MgNb2O6 in P-31m by SevenNet-l3i5 (machine-learned potential) => elastic constant C44 43.05 GPa, Poisson's ratio (Hill average) 0.294, longitudinal speed of sound in a polycrystal 6.383 km/s, transverse speed of sound in a polycrystal 3.449 km/s, elastic Debye temperature 498.2 K
KClF6 in R-3m by GGA-PBEsol => elastic constant C44 -1.25 GPa
Li3Co2Hf3 in P-62m by SevenNet-0 (machine-learned potential) (remark: doubtful: it relaxed to a cell whose proportions differ from the given one's by over 8%) => elastic constant C44 23.70 GPa, Poisson's ratio (Hill average) 0.401, longitudinal speed of sound in a polycrystal 3.596 km/s, transverse speed of sound in a polycrystal 1.460 km/s, elastic Debye temperature 191.8 K
CdCaPH in P63mc by MACE-MPA-0 (machine-learned potential) => elastic constant C44 35.50 GPa, Poisson's ratio (Hill average) 0.244, longitudinal speed of sound in a polycrystal 4.838 km/s, transverse speed of sound in a polycrystal 2.815 km/s, elastic Debye temperature 346.9 K
Al3IrFe2 in P4/mmm by PET-OMat-S (machine-learned potential) => elastic constant C44 129.4 GPa, Poisson's ratio (Hill average) 0.264, longitudinal speed of sound in a polycrystal 6.158 km/s, transverse speed of sound in a polycrystal 3.490 km/s, elastic Debye temperature 498.0 K
Cd2SiO4 in I4/mmm by MACE-MPA-0 (machine-learned potential) => elastic constant C44 71.07 GPa, Poisson's ratio (Hill average) 0.313, longitudinal speed of sound in a polycrystal 6.125 km/s, transverse speed of sound in a polycrystal 3.195 km/s, elastic Debye temperature 480.7 K
YSc5N6 in P4/mmm by GGA-PBEsol => elastic constant C44 156.3 GPa, Poisson's ratio (Hill average) 0.195, longitudinal speed of sound in a polycrystal 9.309 km/s, transverse speed of sound in a polycrystal 5.733 km/s, elastic Debye temperature 828.0 K
V2MoN in P4/nmm by r²SCAN => elastic constant C44 73.40 GPa, Poisson's ratio (Hill average) 0.317, longitudinal speed of sound in a polycrystal 7.369 km/s, transverse speed of sound in a polycrystal 3.818 km/s, elastic Debye temperature 561.9 K